Computed values

## cubic Ir (space group No. 225), Mo impurity on the (111) surface, Mo dopant occupying a surface Ir lattice site in the middle of the terrace, one dopant per 8.1 Å step length, non-reconstructed (332) vicinal slab, 12.5 Å terraces, close-packed B-step with a triangular microfacet
r2SCAN+rVV10 on rescaled PBEsol geometries results
Mo magnetic moment: 0.0 Bohr magnetons